{"compound": "B2 AuCd", "system": "under biaxial strain of +2.4% in the (001) plane, other dimensions fixed", "method": "PET-MAD-S 1.6 (machine-learned potential)", "energy relative to the unstrained cell [meV/atom]": 12.70, "mean in-plane stress, positive in tension [GPa]": 4.297}